| Crystal | Case | Functional | Remark | Result |
|---|---|---|---|---|
| bare Cu(111) slab | reaction Ru(EtCp)2 → Ru(EtCp)* + EtCp* (Ru(EtCp)2 = bis(ethylcyclopentadienyl)ruthenium) at a full inhibitor layer of iodoethane (bound by EtI → C2H5* + I*; 2.7 per nm²), less one molecule per cell,, A = 1.48 nm² per cell | optB88-vdW//r²SCAN+rVV10 | not checked against measurements; the inhibitors move aside, over an unknown barrier | energy change of reaction from isolated reactants to adsorbed products -0.11 eV |
| splitting of chemisorbed SiH3 into adsorbed SiH2 and a hydrogen adatom on Si-terminated C54-type TiSi2(111) | - | rev-vdW-DF2 | not checked against measurements | reaction energy relative to isolated adsorbed species, without coadsorbate interactions -0.19 eV |
| dissociation of adsorbed NH into H and N adatoms on Si-terminated IrSi(011) (lattice constants b < a < c) | - | rev-vdW-DF2 | not checked against measurements | reaction energy relative to isolated adsorbed species, without coadsorbate interactions 0.69 eV |
| the reaction CH3C(CH)NC* → CH3C(C)NC* + H* on Ni(111) | - | rev-vdW-DF2 | not checked against measurements | reaction energy relative to isolated adsorbed species, without coadsorbate interactions -0.27 eV |